{"compound": "Cl at the Σ11 (113)[1-10] symmetric tilt grain boundary in fcc Au", "system": "substituting on the most compressed Au site, one solute atom per 0.71 nm²", "method": "DFT (r2SCAN)", "remark": "this method missed its lab check", "E_seg vs. substitutional solute in bulk Au (E_seg < 0: segregation favored) [eV]": 0.01}